r²SCAN+rVV10 gives SnMoS₄ in Cm ((100) biaxial strain, ε = +1.5%) a lowest optical-branch frequency at the BZ center (negative for an imaginary mode) of 57.96 cm^-1.

MACE-MPA-0 (machine-learned potential) predicts that Ru₆ZnGaSn₄ in P6/mmm has an incompressibility of 133 GPa.

optPBE-vdW gives Ga₂GeTe in I4̄2d a lowest optical-branch frequency at the BZ center (negative for an imaginary mode) of 54.42 cm^-1.

r2SCAN predicts that PbCu₂O₃ in Cmmm (in the unit cell of BaCu₂O₃) (remark: doubtful: a control may not isolate what it is meant to, or may not be quite as described) has a lowest optical-branch frequency at the BZ center (negative for an imaginary mode) of -188.4 cm^-1.

r2SCAN gives CsInSe₂ in C2/c a static k value of 8.8.

PBEsol predicts that LaSc₄ in I4/mmm (uniaxial [001] strain of +2.4%, laterally clamped) has a lowest optical-branch frequency at the BZ center (negative for an imaginary mode) of 57.86 cm^-1.

WC gives YNi₂GeP in I4mm a density of states within about 0.2 eV of the Fermi energy of 0.452 states/eV per atom.

PBEsol predicts that AlB2-type ScZn₂ has a density of states within about 0.2 eV of the Fermi energy of 0.710 states/eV per atom and a Fermi velocity averaged over the Fermi surface of 4.670 10⁵ m/s.

LDA gives Rb₂CaCl₂I₂ in I4/mmm (pressure: 3 GPa) a calculated lowest direct band-gap energy E_dir of 3.952 eV.

r2SCAN predicts that Ir₂CuZn in P4mm (uniaxial [100] strain of +1.5%, laterally clamped) has a lowest optical-branch frequency at the BZ center (negative for an imaginary mode) of 107.2 cm^-1.

r²SCAN0 predicts that SrAlGaB2O7 in R3 has a calculated Eg of 7.22 eV.

PBEsol predicts that MgZr3 in I4/mmm (remark: doubtful) has an unscreened plasma frequency along c of 2.292 eV.

PET-OMat-S (machine-learned potential) gives PbGeO₄ in I4̄m2 a lowest optical-branch frequency at the BZ center (negative for an imaginary mode) of -43.14 cm^-1.

HISS gives HfSnS₂Te₂ in P3m1 (uniaxial [112̄0] strain of +3%, laterally clamped) a density of states within about 0.2 eV of the Fermi energy of 0.066 states/eV per atom.

r2SCAN gives Na2SCl4IBr in I4 (remark: without LO-TO splitting) a highest phonon wavenumber at q = 0 (without LO–TO splitting) of 280 cm^-1.

MACE-MPA-0 (machine-learned potential) predicts that Ta₃Ni in Pm3̄n has a lowest optical-branch frequency at the BZ center (negative for an imaginary mode) of 74.51 cm^-1.

WC gives NaInSnF6 in P312 (+1% biaxial strain in the (0001) plane) (remark: without LO-TO splitting) a highest phonon wavenumber at q = 0 (without LO–TO splitting) of 500 cm^-1.

optB88-vdW gives InBN2 in P-4m2 an electron effective mass m* of 0.15 m_e.

PET-OMat-S (machine-learned potential) predicts that Pd₄PtAg₄ in I4/mmm (uniaxial strain ∥ [001]: +2%) has a volume per atom of 16.4 Å³ per atom.

HSE06 predicts that YAlN₂ in P3m1 (ε_biax = -1.5% in the (101̄0) plane, all other strains zero) has a calculated lowest direct band-gap energy E_dir of 3.724 eV.

PBEsol gives Au₂Sn₃In in P6̄m2 a density of states within about 0.2 eV of the Fermi energy of 0.468 states/eV per atom, a ħω_p (directional average) of 7.841 eV, a Drude ħω_p (ab-plane component) of 7.578 eV, an unscreened plasma frequency along c of 8.344 eV, a directionally averaged resistivity–mean free path product of 8.967 10⁻¹⁶ Ω m² and a ρλ perpendicular to the c-axis of 9.564 10⁻¹⁶ Ω m².

LDA predicts that TlHSiF6 in P1 (remark: doubtful: it includes the strain energy of another functional's geometry) has a formation energy per atom of -2.65 eV per atom.

r²SCAN+SOC predicts that Sc2PtGa3 in P3m1 has a volume per atom of 17.9 Å³ per atom.

HSE06 predicts that Hf2NbC2N in I4mm has a calculated Eg of 0.00 eV.